reaction Cu(dmap)* + H* → Cu* + Hdmap* on Al/Cu-terminated η2-CuAl(001) (axes b < c < a), Hdmap: 1-dimethylamino-2-propanol, dmap: 1-dimethylamino-2-propoxide | optB88-vdW//rev-vdW-DF2 (remark: the same calculation in rev-vdW-DF2 missed its lab check; the saddle is only one stage's, and another may be higher; DFT didn't follow the whole path) | activation barrier from reactants adsorbed at infinite separation 2.15 eV
reaction Ru(Me-amd)2(CO)2* + O* → Ru(CH3NC(CH3)NCH2)(Me-amd)(CO)2* + OH* on Ru(0001) precovered with 5.0 O per nm², 1.59 nm² cell, Me-amd: N,N'-dimethylacetamidinate | RPBE//rev-vdW-DF2 | activation barrier from reactants adsorbed at infinite separation 1.50 eV
the reaction HI* + O* → OH* + I* on Mo(110) precovered with 10.7 O per nm², 1.12 nm² cell | optB88-vdW//rev-vdW-DF2 (remark: the same calculation in rev-vdW-DF2 missed its lab check on clean surfaces' barriers; the layer has a lower arrangement that the search missed) | activation barrier from reactants adsorbed at infinite separation 0.66 eV | activation energy of the reverse reaction from the separately adsorbed products 1.88 eV | transition-state destabilisation relative to the clean surface, both energies referenced to the gas (positive = less stable) 1.11 eV
surface reaction between Zn(C2H5)2* and WCl6* giving Zn(C2H5)2Cl* and WCl5* on tungsten (110) | rev-vdW-DF2 (remark: this method missed its lab check; only an estimate, as no saddle converged) | activation barrier from reactants adsorbed at infinite separation 0.61 eV
the reaction TiCl4* + Si* → TiCl3* + SiCl* on Si/Ti-terminated Ti5Si3(0001) | optB88-vdW//rev-vdW-DF2 (remark: the same calculation in rev-vdW-DF2 missed its lab check; the program warned about an electronic state; only an estimate, as no saddle converged) | activation barrier from reactants adsorbed at infinite separation 0.67 eV
the reaction hfac* + N2H4* → Hhfac* + NH2NH* on Ir(100), Hhfac: hexafluoroacetylacetone (enol), hfac: hexafluoroacetylacetonate | r2SCAN+rVV10//rev-vdW-DF2 (remark: the same calculation in rev-vdW-DF2 missed its lab check) | activation barrier from reactants adsorbed at infinite separation 0.36 eV
the reaction MoO2Br2* + Si* → MoO2Br* + SiBr* on Mo/Si-terminated tetragonal MoSi2(110) | optB88-vdW//rev-vdW-DF2 (remark: the same calculation in rev-vdW-DF2 missed its lab check) | activation barrier from reactants adsorbed at infinite separation 0.86 eV
reaction ZrCp2Cl2* + AlH2* → ZrCp2Cl* + AlH2Cl* on Al-terminated D023-ZrAl3(110) | rev-vdW-DF2 (remark: this method missed its lab check; the path may rise further; only an estimate, as no saddle converged) | activation barrier from reactants adsorbed at infinite separation 0.20 eV
reaction Ni(EtCp)* + H* → Ni* + EtCpH* on Al-terminated Ni2Al3(10-11), EtCpH: 1-ethylcyclopentadiene | RPBE//rev-vdW-DF2 (remark: the surface itself rearranges; the saddle is only one stage's, and another may be higher; DFT didn't follow the whole path) | activation barrier from reactants adsorbed at infinite separation 3.01 eV
the reaction Ni(EtCp)* + H* → Ni* + EtCpH* on Ni/Si-terminated NiSi(010) (axes b < a < c), EtCpH: 1-ethylcyclopentadiene | RPBE//rev-vdW-DF2 (remark: the surface itself rearranges; only an estimate, as no saddle converged) | activation barrier from reactants adsorbed at infinite separation 1.76 eV
reaction Zr(CH3O)* + H* → Zr* + CH3OH* on Si-terminated ZrSi2(021) (axes c < a < b) | RPBE//rev-vdW-DF2 (remark: the path's real top is probably higher; only an estimate, as no saddle converged) | activation barrier from reactants adsorbed at infinite separation 2.19 eV
surface reaction CH3C(O)2CHC(O)O* + O* ⟶ CH3C(O)2CC(O)O* + OH* on the Rh(100) slab | r2SCAN+rVV10//rev-vdW-DF2 (remark: the same calculation in rev-vdW-DF2 missed its lab check) | activation barrier from reactants adsorbed at infinite separation 1.86 eV
reaction NiCp(NO)* + H* → Ni(NO)* + CpH* on Al-terminated NiAl(100) | r2SCAN+rVV10//rev-vdW-DF2 (remark: the same calculation in rev-vdW-DF2 missed its lab check; an adsorbate's ring lies on the surface, and has nearly left its metal; only an estimate, as no saddle converged) | activation barrier from reactants adsorbed at infinite separation 2.07 eV
reaction TiBr4* + Al* → TiBr3* + AlBr* on Al-terminated γ-TiAl(110) precovered with 17.5 Al per nm², cell cross-section 1.37 nm^2 | r2SCAN+rVV10//rev-vdW-DF2 (remark: the same calculation in rev-vdW-DF2 missed its lab check on clean surfaces' barriers; the energy of spin polarization is rev-vdW-DF2's; the slab's lower magnetic state isn't used) | activation barrier from reactants adsorbed at infinite separation 0.47 eV | transition-state destabilisation relative to the clean surface, both energies referenced to the gas (positive = less stable) 0.84 eV
reaction Ti(N(CH3)2)2Cl2* + SiI3* → Ti(N(CH3)2)2Cl* + SiClI3* on Si-terminated C49-TiSi2(021) (axes a < c < b) | rev-vdW-DF2 (remark: this method missed its lab check; the surface itself rearranges; an adsorbate has partly split; further bonds break past the saddle; the top lies below the separated reactants or products) | activation barrier from reactants adsorbed at infinite separation 1.02 eV
Si2H6_ads + Cl_ads → SiH3SiH2_ads + HCl_ads on the Si-terminated tetragonal WSi2(112) surface pre-covered by 8.0 chlorine atoms per square nanometre, cell cross-section 1.24 nm^2 | optB88-vdW//rev-vdW-DF2 (remark: the same calculation in rev-vdW-DF2 missed its lab check on clean surfaces' barriers; the surface itself rearranges; the layer rearranges into a lower form than its reference; the layer has a lower arrangement that the search missed; the barrier may be too high, as the path starts above the reactants' lowest state; the layer rearranges into a higher form than its reference, and a lower one may exist; may include a further rebuilding of the surface) | activation barrier from reactants adsorbed at infinite separation 2.29 eV
reaction SiH4* + Cl* → SiH3* + HCl* on Si-terminated PtSi(011) (axes b < a < c) precovered with 6.3 Cl per nm², cell cross-section 1.58 nm^2 | r2SCAN+rVV10//rev-vdW-DF2 (remark: the same calculation in rev-vdW-DF2 missed its lab check on clean surfaces' barriers; the layer rearranges into a higher form than its reference, and a lower one may exist; only an estimate, as no saddle converged) | activation barrier from reactants adsorbed at infinite separation 0.74 eV
Al(CH3)2* + CuI* → Al(CH3)2I* + Cu* reaction on the θ phase of CuAl2, (101) surface, Al/Cu-terminated | optB88-vdW//rev-vdW-DF2 (remark: the same calculation in rev-vdW-DF2 missed its lab check) | activation barrier from reactants adsorbed at infinite separation 0.21 eV